ωB97M-V//ωB97X-D3(BJ) run on gas-phase dissociation SnMeI3⁻ → SnI3⁻ + CH3 (remark: not checked against measurements) finished: dissociation energy D_0 = 0.91 eV
rev-vdW-DF2 with spin-orbit coupling run on an antiparallel bilayer of MoSe2 in AbA CbC stacking, sites lettered from the bottom, anions in capitals (remark: not checked against measurements) finished: VB edge position at Γ relative to E_vac on the upper side = -5.386 eV, layer-resolved VBM weight (layer 1, numbered bottom to top) = 50 %, layer-resolved VBM weight (layer 2, numbered bottom to top) = 50 %, CB edge position (0.56 of the way from the zone centre to K) vs. top vacuum level = -4.147 eV, wavefunction weight on layer 1 from the bottom at the conduction band edge Ec = 50 %, wavefunction weight on layer 2 from the bottom at the conduction band edge Ec = 50 %
PBE0-D3(BJ)/SMD//B3LYP-D4 run on the aqueous cleavage of the Si-O bond of Si(OH)F2-OSiH3 (a cluster model of SiO2) by water (helped by H2PO4⁻), 3 further explicit waters, etchant at 1 mol/L, associative path (remark: this method missed its lab check; in ωB97M-V/SMD it lies below a neighboring minimum, so is no barrier from that side) finished: ΔG(separated reactants → H-transfer TS3) at 25 °C = 27.4 kJ/mol
PBEsol on r²SCAN geometries run on CoSi2 (space group Fm-3m), Ni migration by the vacancy mechanism, on Co's site, paired with a vacancy of Co (remark: the same calculation in r2SCAN missed its lab check; an upper bound) finished: activation energy of diffusion at a fixed vacancy concentration = 2.64 eV
binary-encounter-Bethe (BEB) theory on Hartree-Fock orbitals with an ωB97M-V threshold run on gaseous Si(vinyl)Cl3, name: trichloro(vinyl)silane (remark: not checked against measurements) finished: Maxwellian-averaged ionization rate coefficient at an electron temperature of 2 eV = 2.1e-16 m³/s, Maxwellian-averaged ionization rate coefficient at an electron temperature of 3 eV = 2.2e-15 m³/s, Maxwellian-averaged ionization rate coefficient at an electron temperature of 5 eV = 1.8e-14 m³/s, Maxwellian-averaged ionization rate coefficient at an electron temperature of 10 eV = 1e-13 m³/s
HSE06 on r²SCAN geometries run on non-crystalline InGaZnO4, Ga atom (bonded to 4 O at 1.82 to 1.92 Å), defect-free, melt-quenched sample 3 (remark: such values missed their lab check; a learned potential made the glass) finished: ⁷¹Ga C_Q = 25.7 MHz
r²SCAN on HSE06 geometries run on alpha-quartz silica, C_O-C_Si pair, charge +1, spin 1/2, about C1 symmetry, nucleus: O with 1 C at 1.28 Å and 1 Si at 1.71 Å, 2.41 Å from the atom with the most spin finished: nuclear quadrupole coupling constant of ¹⁷O = -8.15 MHz, spin density integrated over the atom's Voronoi cell = 0.045 electrons
HSE06 run on diamond-cubic germanium, B_i migration, path: the lowest for long-range travel, charge +1 (remark: a rival form or path lies close; the same calculation in r2SCAN missed its lab check) finished: volume of migration, defined as +∂Em/∂p = -1.1 Å³, ∂Em/∂ε_biax in the (001) plane, tensile strain positive = 7 meV/%, minimum strain derivative of the migration barrier over orientations, uniaxial stress along [110] (tensile strain positive) = -12 meV/%, max. dE_m/dε over orientations (uniaxial stress ∥ [110], tensile ε > 0) = 18 meV/%
r2SCAN run on antipolar orthorhombic (Pbca) HfO2 with Si on 6.25% of the cation sites, with the dopants filling adjacent cation planes in turn, normal to the polar phase's c axis, fully relaxed Hf30Si2O64 supercell (remark: not checked against measurements) finished: smallest of the three pseudocubic lattice parameters = 5.003 Å, intermediate-length cell edge in the pseudocubic setting = 5.060 Å, longest pseudocubic lattice constant = 5.246 Å
r2SCAN run on one H substituting for O in amorphous In-Ga-Zn oxide (In:Ga:Zn = 1:1:2), total charge -1, H lying 2.46 Å from the closest O and forming bonds of 1.67, 1.87 and 2.01 Å to Zn (remark: a learned potential made the glass; this method's wavenumbers just missed their lab check) finished: maximum harmonic vibrational wavenumber of H = 1426 cm-1, QB(H) = -0.46 e
HSE06 run on α-gallium nitride, Ge_N, N↑ − N↓ equivalent to 1 μB at q = 0 and 0 μB at q = -1 (remark: such values missed their lab check) finished: reorganization energy in charge state 0, from the optimized geometry of charge state -1 = 0.52 eV, dimensionless Huang–Rhys coupling constant S for the defect relaxing in charge state 0 from its charge -1 geometry = 12, effective vibrational energy ħΩ of the charge 0 state along the 0/-1 configuration coordinate = 35 meV, reorganization energy in charge state -1, from the optimized geometry of charge state 0 = 0.55 eV, dimensionless Huang–Rhys coupling constant S for the defect relaxing in charge state -1 from its charge 0 geometry = 12, effective vibrational energy ħΩ of the charge -1 state along the 0/-1 configuration coordinate = 38 meV
r²SCAN + spin-orbit coupling + Boltzmann transport with a constant relaxation time run on Zr5Sn3Se (space group P63/mcm), r2SCAN structure (remark: the same calculation in r2SCAN missed its lab check on Hall coefficients for a constant mean free path; the mean Hall coefficient's sign depends on the scattering that is assumed; so anisotropic that a polycrystal's value can lie far from the mean) finished: ordinary RH (B ∥ a, B → 0, 295 K) = 13.1 ×10⁻¹⁰ m³/C, 295 K low-field ordinary Hall coefficient (B along c, electrons negative, holes positive) = -2.62 ×10⁻¹⁰ m³/C, directional mean of the ordinary Hall coefficient for ωcτ ≪ 1 at 295 K (RH < 0 for electrons) = 7.84 ×10⁻¹⁰ m³/C
transition-state theory on r²SCAN+rVV10 run on Cu2O(100) with 5.6 bridging OH/nm² (model of native copper oxide), reaction [C2H3O2]* + Hf(NMe2)4 → NMe2* + [C2H3O2]Hf(NMe2)3* (Hf(NMe2)4 = tetrakis(dimethylamido)hafnium) at a full inhibitor layer of acetic acid (bound by AcOH + OH* → C2H3O2* + H2O; 5.6 per nm²), less one molecule per cell,, lateral cell area 1.43 nm², under 10 Pa of gas (remark: not checked against measurements; from a constrained structure, not a true saddle; the top lies beyond the product, and no barrier on the way was located; with estimated vibrations) finished: log10(ν / s⁻¹) of the reaction out of the adsorbed state at 250 °C = 13.1
transition-state theory on optB88-vdW//r²SCAN+rVV10 (no better than guessing on published processes) run on Cu2O(100) (native Cu oxide model, 5.6 bridging OH/nm²) vs. a-SiO2 (4.1 OH/nm²), initial uptake of MoCl5 after the inhibitor trimethoxy(propyl)silane (100 Pa; a full layer wherever it stays), P_prec = 10 Pa (remark: r2SCAN+rVV10 missed its lab check on sticking probabilities; first steps on ideal surfaces, not a film's selectivity; one patch of a glass that a learned potential made; the slab has a lower form; this approach missed its lab check on selectivity; uptake on SiO2 may be too low; uptake on oxidised Cu may be too high) finished: decimal log of the ratio of uptake rates on oxidized Cu and on SiO2 at 250 °C = 21.3, decimal log of the ratio of uptake rates on oxidized Cu and on SiO2 at 400 °C = 17.6, decimal log of the ratio of uptake rates on oxidized Cu and on SiO2 at 550 °C = 1.0
transition-state theory on r²SCAN+rVV10 run on bare Co(0001), reaction [C2H5O]* + MoO2Cl2 → Cl* + [C2H5O]MoO2Cl at a full inhibitor layer of ethanol (bound by EtOH → C2H5O* + ½ H2; 5.4 per nm²), 1.47 nm² cell, gas at 10 Pa (remark: not checked against measurements; from a constrained structure, not a true saddle; the adsorbed precursor is ionized, so this holds only at about one per cell; the top may be a constrained point on the way into the layer; with estimated vibrations) finished: Arrhenius activation energy of the surface reaction starting from the adsorbed state at 400 °C = 0.44 eV, log10(ν / s⁻¹) of the reaction out of the adsorbed state at 400 °C = 12.8, lg(k/s⁻¹) for the reaction starting from the adsorbed state, 400 °C = 9.5
r²SCAN+rVV10//rev-vdW-DF2 run on dissociation of adsorbed CH3CH2C into CH3CHC* and H* on Al-terminated θ-CuAl2(001) (remark: not checked against measurements) finished: reaction energy relative to isolated adsorbed species, without coadsorbate interactions = 0.65 eV